Simulation summary

compound & space group & functional & remark & energy relative to the I4/mmm structure [meV/atom] \\
\hline
tungsten mononitride & C2/m, #12 & TPSS & doubtful: it includes the strain energy of another functional's geometry & -41.14 \\
hcp copper & - & PW91 & doubtful: it includes the strain energy of another functional's geometry & -30.14 \\